Computed values

| Formula | Symmetry | Method | Average volume per atom [A^3/atom] |
|---|---|---|---|
| HfPt2Se4Te2 | Cm | r²SCAN+D3(BJ) | 24 |